Computed values

Crystal	Symmetry	Case	Theory	Remark	Result	lab value
hexagonal AlB5P6	#189	-	PBE+D3(BJ)	doubtful	electronic DOS in a window of about ±0.4 eV centered on the Fermi energy 0.061 states/eV per atom	-
KSrCO3F	P-6m2	+0.75% uniaxial strain along [0001]	DFT (r2SCAN)	without LO-TO splitting	highest phonon wavenumber at q = 0 (without LO–TO splitting) 1441 cm-1	-
eta-AuSn4	Ccce	-	PBEsol+D3	doubtful: it includes the strain energy of another functional's geometry	formation energy per atom -0.10 eV atom⁻¹	AuSn4 (η, PtSn4 type, Aea2): formation enthalpy = -39.5 kJ/mol
hexagonal Ta2Nb2VMoN6	#174	-	SevenNet-0 (machine-learned potential)	-	volume per atom 11.3 Å³ per atom	-
monoclinic Fe-Pt-Pd-Ni compound FePtPdNi	#10	+1.5% uniaxial strain along [100]	r2SCAN+rVV10	-	electronic DOS in a window of about ±0.2 eV centered on the Fermi energy 0.797 states/eV per atom; average electron speed at the Fermi level 3.601 10⁵ m/s; electron spin polarization in an energy window around EF -60.50 %; maximum site-projected spin moment 3.300 μB	-
tetragonal palladium cobalt silicide (PdCoSi2)	#123	-	MACE-MPA-0 (machine-learned potential)	doubtful: it relaxed to a cell whose proportions differ from the given one's by over 8%	formation energy per atom -0.35 eV atom⁻¹	-
monoclinic Mg-Al-In compound Mg10Al3In	#8	-	PET-MAD-S 1.6 (machine-learned potential)	-	formation energy per atom -0.03 eV atom⁻¹	-
tetragonal Fe-Ni compound Fe2Ni	#139	-	DFT-PBEsol	-	electronic DOS in a window of about ±0.2 eV centered on the Fermi energy 0.787 states/eV per atom; average electron speed at the Fermi level 3.611 10⁵ m/s; electron spin polarization in an energy window around EF -16.52 %; maximum site-projected spin moment 2.408 μB	-
hexagonal Co-Pd compound Co3Pd	#187	-	PET-OMat-S (machine-learned potential)	without LO-TO splitting	highest phonon wavenumber at q = 0 (without LO–TO splitting) 279 cm-1	-
hexagonal tin germanide (SnGe)	#186	at 1 GPa	DFT-PBEsol	-	length of lattice vector a 4.280 Å; c lattice constant 7.043 Å; volumetric mass density 5.687 g/cc; average nearest-neighbour interatomic distance 2.625 Å; min. Sn–1NN distance 2.625 Å; maximum distance from Sn to its first-shell neighbors 2.637 Å	-
tetragonal Co-Ga-Al compound Co2GaAl	#123	+1.6% biaxial strain in the (100) plane	optB88-vdW	-	frequency of the lowest Γ-point optical mode (negative values denote imaginary frequencies) 149.3 cm-1	-
trigonal Ru-Ir-Co compound RuIrCo	#156	-	PET-OMat-S (machine-learned potential)	-	volume per atom 13.2 Å³ per atom	-